First-principles data

formula, space group, system, theory, remark, result
initially clean GaN(10-10) with 6.1 adsorbed HCl molecules per nm², -, "reaction HCl(g) → HCl(surface, split or whole), simulation cell with a 0.99 nm² cross-section parallel to the surface", RPA@PBEsol//r2SCAN+rVV10, not checked against measurements, average ΔE of reaction over the coverage range from zero to the present coverage -2.84 eV
porous organosilicate glass (SiCOH) with two methyl groups to three Si (modelled as Si27C18O45H54), -, "reaction Si-O + HBr → Si-Br + H-O of one molecule with one Si-O bond, at one 1.64 Å bond picked for a low transition state, with the attacked Si bonded to 3 O and 1 C, and the leaving O to 2 Si at an angle of 128° to the bond", r2SCAN on r2SCAN+rVV10 geometries, "barely checked against measurements; the glass is a bond-switching model; probably about 0.2 eV too low, to judge by coupled cluster on molecules", transition state energy E_TS (referenced to the free gas and pristine glass) 0.96 eV; ΔE‡ relative to the molecule's lowest minimum beside the bond 1.13 eV
amorphous In-Ga oxide (In:Ga = 1:2), -, "In atom (neighbours O at 2.10, 2.14, 2.16, 2.18, 2.19 and 2.27 Å; nearest metal Ga at 3.10 Å; 3.06 Å from the defect) at interstitial H (charge +1; as a hydroxyl; nearest metals Ga at 2.4 Å, Ga at 2.5 Å, In at 2.6 Å, In at 2.9 Å and In at 3.1 Å)", LAK on r2SCAN geometries, "such values missed their lab check, which had only other elements; a learned potential made the glass; the sign means little, as η is near 1", quadrupole coupling constant C_Q of ¹¹⁵In -143 MHz; EFG tensor asymmetry 0.97
scandium trialuminide (Al3Sc), Pm-3m, "freestanding 3.06 nm (100) film, 15 atomic layers, symmetric Al termination", PBEsol on rescaled r2SCAN geometries, this method missed its lab check on elements' work functions, work function Φ 4.38 eV
orthorhombic Hf0.5Zr0.5O2 between W(001) electrodes with 6.0 more O per nm², -, O atom (bonded to 1 Hf at 2.09 Å and 2 W at 2.09 to 2.14 Å; 1.4 Å outside the electrode's outer plane that the polarization points away from) in a stack, DFT-r2SCAN, "one small model of the interface; the stack has a lower, rebuilt form", ground-state net Bader charge on the oxygen atom -1.29 e
diamond cubic Si, Fd-3m, "Pt on Si's site next to interstitial C, charge +1, spin 1/2, about Cs symmetry, nucleus: Si with 1 C at 1.81 Å and 3 Si at 2.34 to 2.39 Å, 1.81 Å from the atom with the most spin", PBEsol on HSE06 geometries, -, Voronoi atomic spin population ρ 0.023 electrons
gallium arsenide (GaAs), -, "nitrogen–vacancy complex (N_As–V_Ga), charge -2, spin 1/2, about C1 symmetry, nucleus: As with 4 Ga at 2.45 to 2.50 Å, 4.16 Å from the atom with the most spin", PBEsol on HSE06 geometries, -, ⁷⁵As nuclear quadrupole coupling constant 11.9 MHz; Voronoi atomic spin population ρ 0.039 electrons
bare Ru(0001), -, "reaction Ru(chd)(CO)3 → Ru(chd)(CO)2* + CO* (Ru(chd)(CO)3 = tricarbonyl(1,3-cyclohexadiene)ruthenium) at a full inhibitor layer of butanal (bound by butanal → C4H7O* + ½ H2; 3.8 per nm²), 1.57 nm² cell", r2SCAN+rVV10, not checked against measurements; an unconfirmed saddle, "transition-state energy relative to the separated reactants 0.43 eV; reaction barrier from the adsorbed state 1.19 eV; transition-state energy difference between the inhibited and uninhibited surfaces (inhibited − uninhibited, each at its best site) 4.50 eV"
HF + Ge(OH)3(NH2) → NH3 + GeF(OH)3 (in water), -, "1 M in pure H2O, no dissociation, no explicit solvent waters", PBE0-D3(BJ)/SMD//B3LYP-D4, checked against only a few measurements; the continuum hydrates HF too weakly, reaction free energy at 25 °C -41.6 kJ/mol
amorphous Ga-Zn mixed oxide with a molar Ga-to-Zn ratio of 1:5, -, "Zn atom (neighbours O at 1.94, 1.97, 2.01 and 2.08 Å; nearest metal Zn at 2.86 Å; 4.21 Å from the defect) at interstitial H (charge 0; as H on metal; nearest metals Zn at 1.7 Å, Zn at 1.8 Å, Zn at 3.0 Å, Zn at 3.2 Å and Zn at 3.3 Å)", LAK on r2SCAN geometries, a learned potential made the glass; the isotropic part lacks core polarization; this form is never the stable one in HSE06, ⁶⁷Zn isotropic hyperfine parameter A_iso -9.5 MHz; smallest-magnitude principal component of the zinc-67 hyperfine interaction -7.8 MHz; ⁶⁷Zn hyperfine coupling A_yy (intermediate-magnitude principal value) -9.6 MHz; largest-magnitude ⁶⁷Zn A-tensor principal component -10.9 MHz
anatase cell of 8 TiO2 units in which zinc replaces 1 of the titanium atoms and fluorine replaces 2 of the oxygen atoms, -, "lowest in energy of the arrangements tried, relaxed to σ_ij = 0, P-42m space group", DFT (LDA), not checked against measurements, computed energy gap 1.99 eV
"bare cubic TaN(100), distorted", -, "O atom (in C2H3O; bonded to C, and to Ta of the surface) of reacted acetic acid (split into C2H3O (on Ta) and OH (on Ta)), coverage 0.65 per nm²", PBEsol ΔSCF on r2SCAN+rVV10 geometries, "not checked against measurements; the thin slab distorts; the surface is metastable, as it has a lower form; the slab is probably too thin, so it may be 0.4 eV off; other products may be lower", O 1s XPS chemical shift referenced to O bonded to C in the free AcOH molecule after addition of the adsorbate-free surface's work function -3.15 eV
wurtzite GaN with 12.5% Mg and 12.5% Ti on the cation sublattice, -, "zero pressure, single Ga36Mg6Ti6N48 SQS realization, lowest switching path found with all atoms free to move independently, 48 f.u.", HSE06 on r2SCAN+rVV10 geometries, -, computed energy gap (at the transition state) 2.94 eV
cubic diamond (carbon), -, "nickel on a lattice site (Ni_C), M_tot = 2 μ_B at q = 0, M_tot = 3 μ_B at q = -1", DD-r2SCAN, the spin is unsure; such values missed their lab check, "vertical emission energy for radiative electron capture at charge state 0 2.74 eV; Franck-Condon photoionization energy for electron release from charge -1 3.14 eV; E_em for hole capture at q = -1 (vertical, if radiative) 2.45 eV; Franck-Condon photoionization energy for hole release from charge 0 2.85 eV"
regular Hf–O bond near the interface between amorphous InGaZnO4 and amorphous HfO2 on top of it, -, "2.3 Å into the amorphous HfO2 from interface 1, total charge 0, reaction: Hf-O + H2 → Hf-H + H-O", DFT-HSE06, one path at one site in one model; not checked against measurements, forward activation energy 0.37 eV; reverse barrier 0.45 eV; ΔE = E_final − E_initial -0.08 eV
Si dangling bond (backed by two Ge and one O) with added F near the interface of HfO2/SiO2 on Si0.75Ge0.25(001) strained to Si, -, "lower Si0.75Ge0.25 (001) face against SiO2, interface 4, 0.4 Å into Si0.75Ge0.25", DFT-HSE06, "one site in one model; the site was built around H, so may be tight; a lower structure may be missing; not checked against measurements", "passivation reaction energy E_r (products minus reactants) using F2 molecules as the reference, with the Fermi level halfway between the Si0.75Ge0.25 band edges -5.45 eV; passivation reaction energy (negative if exothermic) from HF, releasing 1/2 H2 (Fermi level at mid-gap of Si0.75Ge0.25) -2.55 eV"
gaseous BFBr, -, name: bromofluoroboron, ωB97X-D3(BJ), -, zero-point energy 0.145 eV
clean (0001)-oriented α-Al2O3 surface, -, "O atom (in C3H5O2; bonded to C; accepting an H bond from O) of reacted EtCOOH (split into C3H5O2 (on Al) and H (on O)), coverage 0.73 × 10¹⁴ cm⁻²", r2SCAN+rVV10, other products may be lower, bond distance R(O–C) 1.24 Å; r(H···A) as hydrogen-bond acceptor from O–H 1.52 Å; vertical distance above the highest heavy atom of the adsorbate-free surface 2.3 Å
dissociative ionization of gaseous SO2(OH) by electron impact to give SO2 + OH⁺ + 2 e⁻, -, -, PBE0-D3(BJ)//ωB97X-D3(BJ), not checked against measurements, thermodynamic threshold (T = 0 K) 14.31 eV
antipolar Pbca ZrO2 co-doped with 12.5% Gd and 6.25% Ti on the cation sublattice and charge-compensated by 3.12% vacancies on the O sublattice, -, "fully relaxed, single Zr26Gd4Ti2O62 SQS", r2SCAN+rVV10, -, volume per cation site 34.37 Å^3
amorphous Ga-Zn mixed oxide with a molar Ga-to-Zn ratio of 2:1, -, "O atom (bonded to 2 Ga and 1 Zn; to 3 Ga and 1 Zn without the defect; 1.91 Å from the defect) at an O vacancy (charge +2; the missing O was bonded to 1 Ga and 2 Zn; nearest metals Ga at 1.9 Å, Zn at 2.9 Å, Ga at 2.9 Å, Zn at 3.0 Å and Zn at 3.1 Å)", DFT-r2SCAN, such values missed their lab check; a learned potential made the glass, ¹⁷O QCC (C_Q) 3.97 MHz; EFG tensor asymmetry 0.80
the gas-phase dissociative ionization e⁻ + (SiCl3)2O → SiCl3O + SiCl3⁺ + 2 e⁻, -, parent molecule: hexachlorodisiloxane, ωB97M-V//ωB97X-D3(BJ), not checked against measurements, thermodynamic threshold (T = 0 K) 13.69 eV
Cl substituting for Al at the coincidence interface of Al3Sc(111) with Ti(0001), -, "one solute atom per 0.87 nm², matched at 1:4 surface cells, rotated by 0°, Ti strained by -1.6% and -1.6%", DFT-PBEsol, "the same calculation in r2SCAN missed its lab check; an idealized interface, with no sites tried inside the Ti; the conductor would break within itself first", "Δ(2γ_int) per solute atom in the Rice-Wang model, solute on the Al3Sc fracture surface (negative = embrittling) -1.65 eV"
tantalum tetraiodide (TaI4), P-1, -, optB88-vdW//rev-vdW-DF2, not checked against measurements, "formation free energy at 200 °C including harmonic vibrational contributions, with solid Ta and I2 gas at 1 bar as reference states -0.505 eV atom⁻¹; formation free energy at 300 °C including harmonic vibrational contributions, with solid Ta and I2 gas at 1 bar as reference states -0.443 eV atom⁻¹; formation free energy at 400 °C including harmonic vibrational contributions, with solid Ta and I2 gas at 1 bar as reference states -0.382 eV atom⁻¹"